bare TiN(100), surface Ti atom (bonded to 5 N, and to Cl of the adsorbate; 0.1 Å below the adsorbate-free surface's top heavy atom; one of 3 alike) beside reacted SiCl4 (split into Cl3Si (on Ti) and Cl (on Ti)), coverage 0.86 per nm² | RPBE ΔSCF on r²SCAN+rVV10 geometries (remark: its lab check passed, but had no case like this; other products may be lower) | core-level Ti 2p3/2 binding-energy shift (relative to the substrate's own line) 0.20 eV
bare C54-TiSi2(001), surface Ti atom (bonded to 8 Si, and to O of the adsorbate; 0.1 Å above the adsorbate-free surface's top heavy atom) beside intact adsorbed O2, coverage 0.64 per nm² | PBEsol ΔSCF on r²SCAN+rVV10 geometries (remark: its lab check passed, but had no case like this; the thin slab distorts; the surface is metastable, as it has a lower form; at best metastable, as a reacted form is lower) | core-level Ti 2p3/2 binding-energy shift (relative to the substrate's own line) 0.77 eV